Computed values

Task: estimate the r²SCAN result for Rb3Ag2FeCl9 [P-3m1].
Answer: mean Fe spin magnetic moment including the spin polarization it induces 3.99 μ_B

Task: estimate the r2SCAN+U result for Ba3CaMo2O9 [C2].
Answer: mean Mo spin magnetic moment including the spin polarization it induces 1 μ_B

Q: What does r²SCAN give for Ni6Pd2N [Fm-3m]?
A: The mean Ni spin magnetic moment including the spin polarization it induces is 0.61 μ_B and the mean Pd spin magnetic moment including the spin polarization it induces is 0.29 μ_B.

Task: estimate the r²SCAN result for RbReCl6 [C2/c].
Answer: mean Re spin magnetic moment including the spin polarization it induces 1.98 μ_B

Task: estimate the r2SCAN+rVV10 result for RbLiOsBr6 [P312].
Answer: mean Os spin magnetic moment including the spin polarization it induces 2 μ_B

Q: What does r²SCAN give for Ba2TcF8 [C2/m]?
A: The mean Tc spin magnetic moment including the spin polarization it induces is 3 μ_B.

Q: What does r²SCAN give for Nb6VCr [I4/mmm]?
A: The mean V spin magnetic moment including the spin polarization it induces is 1.72 μ_B and the mean Cr spin magnetic moment including the spin polarization it induces is 1.57 μ_B.

Q: What does r2SCAN+U give for Ni2MnGeO6 [R3]?
A: The mean Mn spin magnetic moment including the spin polarization it induces is 3 μ_B.

Task: estimate the r2SCAN+U result for ZnCrO(PO4) [C2/c].
Answer: mean Cr spin magnetic moment including the spin polarization it induces 3 μ_B

Q: What does r²SCAN give for MgRuTeO6 [P42nm]?
A: The mean Ru spin magnetic moment including the spin polarization it induces is 2 μ_B.

Task: estimate the r²SCAN result for InHfIrO6 [P42nm].
Answer: mean Ir spin magnetic moment including the spin polarization it induces 2 μ_B

Task: estimate the r²SCAN result for Mg3MnTe4 [P-4m2].
Answer: mean Mn spin magnetic moment including the spin polarization it induces 4.9 μ_B

Q: What does r²SCAN give for Fe2GaSi [P4/mmm]?
A: The mean Fe spin magnetic moment including the spin polarization it induces is 0.14 μ_B.

Task: estimate the r²SCAN result for cubic double perovskite Ba2GdNbO6.
Answer: mean Gd spin magnetic moment including the spin polarization it induces 7 μ_B

Task: estimate the r2SCAN+U result for CoB2O4 [C2/c].
Answer: mean Co spin magnetic moment including the spin polarization it induces 3 μ_B

Q: What does r²SCAN give for SrCu3Pd4O12 [Im-3]?
A: The mean Cu spin magnetic moment including the spin polarization it induces is 0.91 μ_B.

Q: What does r²SCAN give for AuSO4 [C2/c]?
A: The mean Au spin magnetic moment including the spin polarization it induces is 1 μ_B.

Task: estimate the r²SCAN result for HfTi4In3 [P4/mmm] (remark: With all its spins parallel, the crystal lies 5.6 meV per spin above this order in r2SCAN, which is far less than in the model. So its spins don't follow the model, and none of these values can be relied on).
Answer: mean Ti spin magnetic moment including the spin polarization it induces 0.84 μ_B

Q: What does r2SCAN+U give for RbSrMnO4 [P212121]?
A: The mean Mn spin magnetic moment including the spin polarization it induces is 2 μ_B.

Q: What does r²SCAN give for Ca2PtIrO6 [C2/m]?
A: The mean Ir spin magnetic moment including the spin polarization it induces is 1 μ_B.

Task: estimate the r²SCAN result for Na2LiRhO4 [P2/m].
Answer: mean Rh spin magnetic moment including the spin polarization it induces 2 μ_B

Q: What does r²SCAN give for Sr3NiOs2O9 [P-3m1]?
A: The mean Ni spin magnetic moment including the spin polarization it induces is 1.93 μ_B and the mean Os spin magnetic moment including the spin polarization it induces is 2.52 μ_B.

Q: What does r2SCAN+U give for CaMnP2O7 [P-1]?
A: The mean Mn spin magnetic moment including the spin polarization it induces is 5 μ_B.

Task: estimate the r²SCAN result for PtRhF6 [C2].
Answer: mean Pt spin magnetic moment including the spin polarization it induces 1 μ_B

Task: estimate the r²SCAN result for BaNiTiS3 [Cmcm].
Answer: mean Ni spin magnetic moment including the spin polarization it induces 0.13 μ_B and mean Ti spin magnetic moment including the spin polarization it induces 0.23 μ_B

Task: estimate the r2SCAN+U result for AlVMoO6 [P42nm].
Answer: mean V spin magnetic moment including the spin polarization it induces 1 μ_B and mean Mo spin magnetic moment including the spin polarization it induces 1 μ_B

Task: estimate the r²SCAN result for NaLi4Ag3F12 [Im-3].
Answer: mean Ag spin magnetic moment including the spin polarization it induces 0.66 μ_B

Task: estimate the r²SCAN result for Nd3FeGaSe7 [P63].
Answer: mean Fe spin magnetic moment including the spin polarization it induces 3.9 μ_B

Q: What does r²SCAN give for FeRuO4 [P21/c]?
A: The mean Fe spin magnetic moment including the spin polarization it induces is 4.48 μ_B and the mean Ru spin magnetic moment including the spin polarization it induces is 2.35 μ_B.

Q: What does r2SCAN+U+rVV10 give for K3Mn2Cl7 [I4/mmm]?
A: The mean Mn spin magnetic moment including the spin polarization it induces is 5 μ_B.

Q: What does r²SCAN give for K2LiVAs2 [Ibam]?
A: The mean V spin magnetic moment including the spin polarization it induces is 2 μ_B.

Q: What does r²SCAN give for Tl2Cr2AsS6 [C2/m]?
A: The mean Cr spin magnetic moment including the spin polarization it induces is 2.5 μ_B.